{"compound": "AlZn₇Eu₂", "space_group": "#115", "system": "uniaxially strained by +1% along [110]", "method": "r2SCAN meta-GGA", "remark": "doubtful", "density of states within about 0.2 eV of the Fermi level [states/eV per atom]": 0.945}
{"compound": "ZnSr₃S₄", "space_group": "#123", "method": "PET-OMat-S+D3(BJ) (machine-learned potential)", "shear modulus (Hill average) [GPa]": 32.13, "Young's modulus (Hill average) [GPa]": 80.43, "elastic constant C11 [GPa]": 91.48, "elastic constant C12 [GPa]": 41.47, "elastic constant C13 [GPa]": 24.58, "elastic constant C33 [GPa]": 122.3}